Task: estimate the PBEsol result for AgSi2Bi2As in Cc.
Answer: E_f 0.28 eV per atom

Q: What does PET-OMat-S (machine-learned potential) give for Zn3Au8 in C2/m?
A: The E_f is -0.15 eV per atom.

Q: What does TM give for LuNbCo4 in F-43m?
A: The E_f is -0.13 eV per atom.

Q: What does PBEsol give for ordered Cs0.75Na0.25Se in Immm?
A: The E_f is -0.90 eV per atom.

Q: What does PET-OMAD-S (machine-learned potential) give for half-Heusler PbPtHf in F-43m?
A: The E_f is -0.68 eV per atom.

Task: estimate the PBEsol result for MgZn7Te8 in I-42m.
Answer: E_f -0.45 eV per atom

Q: What does r2SCAN give for In2S2Te in Immm?
A: The E_f is -0.52 eV per atom.

Q: What does r2SCAN give for CdBa2Se2F2 in P-4m2?
A: The E_f is -2.71 eV per atom.